Calculated properties

DFT-r2SCAN run on Ba5Au2 intermetallic (space group #15) finished: d ln M/d ln V = 0.76, bulk modulus under hydrostatic loading = 13.3 GPa
DFT-r2SCAN run on Mg5TiIn2 (space group Amm2) finished: d ln M/d ln V = 0.96, bulk modulus under hydrostatic loading = 52.2 GPa
DFT-r2SCAN run on RuTaO4 (space group I41md) finished: d ln M/d ln V = 0.11, bulk modulus under hydrostatic loading = 253 GPa
DFT-r2SCAN run on FeRhAl2 intermetallic (space group #123) finished: d ln M/d ln V = 1.60, bulk modulus under hydrostatic loading = 162 GPa
DFT-r2SCAN run on yttrium zirconium sulfide (Y6ZrS8) (space group #225) finished: d ln M/d ln V = 7.31, bulk modulus under hydrostatic loading = 87.9 GPa
DFT-r2SCAN run on TiV2Mo2 (space group Cmcm) finished: d ln M/d ln V = 12.7, bulk modulus under hydrostatic loading = 196 GPa
DFT-r2SCAN run on barium zinc silicide (Ba3Zn4Si2) (space group #12) finished: d ln M/d ln V = 3.18, bulk modulus under hydrostatic loading = 41.3 GPa
DFT-r2SCAN run on Zr2MnAg (space group P4/mmm) finished: d ln M/d ln V = 1.11, bulk modulus under hydrostatic loading = 94.4 GPa
DFT-r2SCAN run on manganese arsenide (MnAs2) (space group #58) finished: d ln M/d ln V = 1.09, bulk modulus under hydrostatic loading = 66.3 GPa
DFT-r2SCAN run on aluminum titanium selenide (AlTi4Se8) (space group #216) finished: d ln M/d ln V = 0.65, bulk modulus under hydrostatic loading = 59.4 GPa
DFT-r2SCAN run on Hf3Zr3FeBi2 intermetallic (space group #189) finished: d ln M/d ln V = 1.92, bulk modulus under hydrostatic loading = 110 GPa
DFT-r2SCAN run on YBCO6.5 (space group #47) finished: d ln M/d ln V = 2.39, bulk modulus under hydrostatic loading = 101 GPa
DFT-r2SCAN run on CaRhO3 (space group Cmcm) finished: d ln M/d ln V = 0.06, bulk modulus under hydrostatic loading = 172 GPa
DFT-r2SCAN run on Hf4CoAg intermetallic (space group #123) finished: d ln M/d ln V = 1.66, bulk modulus under hydrostatic loading = 124 GPa
DFT-r2SCAN run on manganese cobalt arsenide (Mn5Co6As) (space group #71) finished: d ln M/d ln V = 0.22, bulk modulus under hydrostatic loading = 204 GPa
r2SCAN+rVV10 run on copper tungsten telluride (Cu3WTe4) (space group #215) finished: d ln M/d ln V = 2.62, bulk modulus under hydrostatic loading = 29.4 GPa
DFT-r2SCAN run on Ti5CoRh4 intermetallic (space group #123) finished: d ln M/d ln V = 3.02, bulk modulus under hydrostatic loading = 186 GPa
DFT-r2SCAN run on Nb2CrFe3 (space group R-3m) finished: d ln M/d ln V = 3.12, bulk modulus under hydrostatic loading = 167 GPa
DFT-r2SCAN run on Nb6AuAl (space group Pm-3) finished: d ln M/d ln V = 5.17, bulk modulus under hydrostatic loading = 179 GPa
DFT-r2SCAN run on Y5Co2Bi intermetallic (space group #140) finished: d ln M/d ln V = 1.55, bulk modulus under hydrostatic loading = 55.7 GPa
DFT-r2SCAN run on ScFe2SiC (space group #63) finished: d ln M/d ln V = 2.05, bulk modulus under hydrostatic loading = 154 GPa
r2SCAN+U run on Ba2CoSbO6 (space group I4/mmm) finished: d ln M/d ln V = 0.06, bulk modulus under hydrostatic loading = 126 GPa
DFT-r2SCAN run on FePt5Ag2 (space group I4/mmm) finished: d ln M/d ln V = 0.25, bulk modulus under hydrostatic loading = 198 GPa
r2SCAN+U run on CaCu3Mn3RuO12 (space group #148) finished: d ln M/d ln V = 1.11, bulk modulus under hydrostatic loading = 202 GPa